Computed values

Crystal & Space group & Case & Theory & Result & measured \\
\hline
BeN$_{2}$Si & Pca2$_{1}$, No. 29 & - & DFT-HSE06 & net magnetization 0.00 μ_B/atom & - \\
F$_{6}$LiV & P2$_{1}$, No. 4 & - & r²SCAN+U+rVV10 & G-modulus 9 GPa; Young's modulus 23 GPa & - \\
Ta3Re2 & I4/mmm & - & revTPSS & mass density 18.71 g/cc; density of states at the Fermi energy 0.25 per eV per atom & - \\
Bi$_{2}$RaTe$_{4}$ & R-3m, No. 166 & - & DFT-HSE06 & theoretical smallest valence-to-conduction band separation at the same k-point 0.87 eV; theoretical E$_{g}$ (with SOC) 0.00 eV & - \\
B$_{8}$Hf$_{5}$Li$_{2}$ & P-3m1, No. 164 & - & DFT-PBEsol & E$_{form}$ -0.81 eV atom⁻¹ & - \\
F$_{5}$NaOY$_{2}$(1 0 5) surface & I-4m2, No. 119 & - & DFT-r2SCAN & E$_{surf}$ 0.67 J m⁻² & - \\
CoPPt(1 1 1) surface & P4/nmm, No. 129 & without spin polarization & DFT-r2SCAN & workfunction 5.15 eV & - \\
I$_{12}$LiRuSc$_{6}$(11-20) surface & R-3, No. 148 & - & r²SCAN+rVV10 & ionisation energy 4.88 eV & - \\
Zn2Al4Cr6Te15 & P31m & - & r²SCAN+rVV10 & E$_{exfol}$ 15.4 meV Å⁻² & - \\
Cu$_{5}$O$_{23}$RuV$_{6}$Zn & P2$_{1}$, No. 4 & - & r²SCAN+U+rVV10 & mean atomic volume 11.5 Å^3/atom & - \\
Cu$_{3}$S$_{2}$Se$_{2}$Ta & Cmm2, No. 35 & point defect $\mathrm{As_{Se}}$ & the study of a defect in HSE06 (with r²SCAN's lattice and size correction) & HSE06 donor charge transition level below the conduction band minimum 2.58 eV; defect acceptor ionization energy E$_{A}$ − E$_{V}$ calculated with HSE06 0.80 eV; deepest defect energy level above the VBM or below the CBM, whichever is closer (DFT-HSE06) 0.80 eV & - \\
CuN$_{2}$O$_{6}$ & Pmc2$_{1}$, No. 26 & - & r²SCAN+U+rVV10 & largest atomic magnetic moment 0.70 Bohr magnetons; saturation magnetic polarisation J$_{s}$ 0.00 T; energy gain of the FM state over the most stable alternative spin configuration -16 meV per magnetic atom & - \\
MnO$_{5}$Sn$_{2}$ & P-1, No. 2 & - & DFT-HSE06 & E$_{form}$ -1.71 eV atom⁻¹ & - \\
IrSiTe & P2$_{1}$/c, No. 14 & - & r²SCAN+rVV10 & G-modulus 96 GPa; Young's modulus 237 GPa & - \\
In2(CN2)3 & C2/m & - & DFT-r2SCAN & mass density 3.76 g/cc; cohesive energy per atom 5.15 eV atom⁻¹ & - \\
CsGe$_{4}$Ni$_{4}$Sc$_{16}$Te$_{16}$ & P-6m2, No. 187 & - & r²SCAN+rVV10 & mass density 4.99 g/cc; ΔE vs. competing phases 34 meV/atom; cohesive energy per atom 4.77 eV atom⁻¹; density of states at the Fermi energy 0.28 per eV per atom & - \\
bixbyite-type Bi$_{2}$O$_{3}$ & - & - & DFT-r2SCAN & mass density 9.02 g/cc; ΔE vs. competing phases 114 meV/atom; cohesive energy per atom 3.79 eV atom⁻¹ & Bi2O3 (P21/c): cohesive energy = 1735.6 kJ/mol (298 K, enthalpy of atomisation at 298.15 K); Bi2O3 (α (bismite), P21/c): density = 9.371 g/cm³ (X-ray) \\
Sc2Te3 & C2/c & - & DFT-r2SCAN & mass density 5.18 g/cc; ΔE vs. competing phases -50 meV/atom; cohesive energy per atom 4.41 eV atom⁻¹ & Sc2Te3 (hexagonal): density = 5.29 g/cm³ (298 K); Sc2Te3 (phase not stated): cohesive energy = 4.38 eV per atom (heats of formation) \\
CsSbSe$_{2}$ & C2/c, No. 15 & - & DFT-r2SCAN & mass density 4.22 g/cc; ΔE vs. competing phases 20 meV/atom; cohesive energy per atom 2.90 eV atom⁻¹ & CsSbSe2 (P21/c): density = 4.92 g/cm³ (direct density measurement) \\
Be$_{16}$Mg$_{7}$N$_{15}$ & P-31m, No. 162 & - & DFT-r2SCAN & net magnetization 0.00 μ_B/atom & - \\
K24Ir8O33 & Fmm2 & species: O2, start: crystal & r²SCANh & relative mass loss Δm/m$_{0}$ for the first O$_{2}$ release step 0.5 % & - \\
Ba$_{7}$Cl$_{2}$F$_{12}$ & P-6, No. 174 & - & DFT-r2SCAN & mean atomic volume 19.4 Å^3/atom & - \\
Ca$_{4}$N$_{4}$Re & P-1, No. 2 & point defect $\mathrm{V_{N}}^{×}$ & DFT-r2SCAN & change in total supercell magnetisation on introducing a vacancy 0.97 Bohr magnetons & - \\
BiFeO$_{4}$ & Pmc2$_{1}$, No. 26 & - & r²SCAN+U & largest atomic magnetic moment 3.96 Bohr magnetons; saturation magnetic polarisation J$_{s}$ 0.00 T; energy gain of the FM state over the most stable alternative spin configuration -41 meV per magnetic atom & - \\